DFT results

Compound & System & Functional & Remark & d_C-O [Å] & d_C-W [Å] & Δz above the uppermost heavy atom of the adsorbate-free surface [Å] \\
\hline
amorphous Al2O3 surface with F at an areal density of 7.2 atoms/nm² & C atom (bonded to O and W; one of 6 alike) of intact adsorbed W(CO)6, adsorbate coverage of 0.90 per nm² & r2SCAN+rVV10 & one small patch, and a learned potential made the glass; the surface is metastable, as it has a lower form & 1.14 & 2.04 & 3.3 \\